First-principles data

orthorhombic BiZn2O6P [No. 62] / r2SCAN+rVV10 / ρ: 6.40 g/cm³ / energy above the lowest-energy combination of other phases: 12 meV per atom / crystal binding energy relative to isolated atoms: 4.60 eV/atom
Mn2SiS4 olivine / r²SCAN / ρ: 3.21 g/cm³ / energy above the lowest-energy combination of other phases: -5 meV per atom / crystal binding energy relative to isolated atoms: 4.25 eV/atom; vs lab value: Mn2SiS4 (phase not stated): density 3.157 g/cm³ (single crystal, orthorhombic, X-ray density)
trigonal Cr2Sc4O9 [No. 165] / r2SCAN+U / ρ: 4.29 g/cm³
Sc6ZnTe2 [P-62m] / r²SCAN / ρ: 4.88 g/cm³ / energy above the lowest-energy combination of other phases: 11 meV per atom / crystal binding energy relative to isolated atoms: 4.05 eV/atom / electronic DOS g(E_F): 0.98 per eV per atom
MgAg5 [P-62m] / r²SCAN / ρ: 8.96 g/cm³ / energy above the lowest-energy combination of other phases: 7 meV per atom / crystal binding energy relative to isolated atoms: 2.76 eV/atom / electronic DOS g(E_F): 0.27 per eV per atom
Th2Ge3Sb [Cmmm] / r²SCAN / ρ: 9.06 g/cm³ / energy above the lowest-energy combination of other phases: 8 meV per atom / crystal binding energy relative to isolated atoms: 5.07 eV/atom / electronic DOS g(E_F): 0.36 per eV per atom
orthorhombic CrY2SbO7 [No. 74] / r²SCAN / ρ: 5.82 g/cm³ / energy above the lowest-energy combination of other phases: -9 meV per atom / crystal binding energy relative to isolated atoms: 6.01 eV/atom
MgZn9Al2 [I41/amd] / r²SCAN / ρ: 5.82 g/cm³ / energy above the lowest-energy combination of other phases: 85 meV per atom / crystal binding energy relative to isolated atoms: 1.80 eV/atom / electronic DOS g(E_F): 0.28 per eV per atom
monoclinic IrSnCa2O6 [No. 14] / r²SCAN / ρ: 6.77 g/cm³ / energy above the lowest-energy combination of other phases: 57 meV per atom / crystal binding energy relative to isolated atoms: 5.28 eV/atom
tetragonal Al8Mn4Y [No. 139] / r²SCAN / ρ: 4.33 g/cm³ / energy above the lowest-energy combination of other phases: -9 meV per atom / crystal binding energy relative to isolated atoms: 3.89 eV/atom / electronic DOS g(E_F): 0.30 per eV per atom
orthorhombic Cu2LiO2 [No. 62] / r2SCAN+rVV10 / ρ: 5.59 g/cm³ / energy above the lowest-energy combination of other phases: -25 meV per atom / crystal binding energy relative to isolated atoms: 4.24 eV/atom
triclinic MoHf2O6 [No. 2] / r2SCAN+U / ρ: 9.06 g/cm³ / energy above the lowest-energy combination of other phases: 76 meV per atom